Calculated properties

Within PBEsol, a neutral silicon monovacancy (V(Si)) (site 2 of 4) in CGe5Si4 (space group Imm2) (50-atom cell, from the pure elements) is found to have an E_form of 2.2 eV.
Within PET-OMat-S (machine-learned potential), neutral iron on the strontium site (Fe(Sr)) in Fe2LiN3Sr2 (space group C2/c) (32-atom cell, from the pure elements) is found to have an E_form of 3.6 eV.
Neutral arsenic on the manganese site (As(Mn)) in AsMnOZn (space group P4/nmm) (32-atom cell, from the pure elements) was studied in HSE06 (remark: doubtful: it includes the strain energy of another functional's geometry), where its E_form equals 2.8 eV.
A neutral calcium monovacancy (V(Ca)) (20-fold site) in B2Ca3Pt6Si (space group C2/m) (36-atom cell, from the pure elements) was studied in HSE06 (remark: doubtful: it includes the strain energy of another functional's geometry), where its E_form equals 2.0 eV.
Neutral gallium on the copper site (Ga(Cu)) (site 2 of 2) in Cu6GaIn (space group P-6m2) (24-atom cell, from the pure elements) was studied in PBEsol, where its E_form equals 0.0 eV.
Within LDA, a neutral lead monovacancy (V(Pb)) (site 2 of 3) in MgPb3S3Se (space group R3m) (32-atom cell, from the pure elements) (remark: doubtful: it includes the strain energy of another functional's geometry) is found to have an E_form of 2.3 eV.
A neutral arsenic monovacancy (V(As)) (site 1 of 3) in As4Ca2CuPt3 (space group P-4m2) (30-atom cell, from the pure elements) was studied in r²SCAN+SOC (remark: doubtful: it includes the strain energy of another functional's geometry), where its E_form equals 0.7 eV.
A neutral O interstitial in Sn3SiO8 (space group Immm) (36-atom cell, from the pure elements) was studied in HSE06 (remark: doubtful: it includes the strain energy of another functional's geometry), where its E_form equals 2.3 eV.
Neutral gallium on the zirconium site (Ga(Zr)) (site 1 of 2) in AlGaZr6 (space group P-6m2) (48-atom cell, from the pure elements) was studied in r²SCAN+SOC, where its E_form equals -0.3 eV.
Within PBEsol, neutral lithium at an interstitial site (Li(i)) in Ge5Si4Sn (space group R3m) (30-atom cell, from the pure elements) (remark: doubtful: it relaxed to a cell whose proportions differ from the given one's by over 8%) is found to have an E_form of 0.0 eV.
A neutral titanium monovacancy (V(Ti)) in C3NbTi2 (space group P-3m1) (24-atom cell, from the pure elements) was studied in r2SCAN, where its E_form equals 8.0 eV.
Within HSE06, neutral oxygen at an interstitial site (O(i)) in BaCuGa3 (space group I4mm) (25-atom cell, from the pure elements) (remark: doubtful: it includes the strain energy of another functional's geometry) is found to have an E_form of -2.3 eV.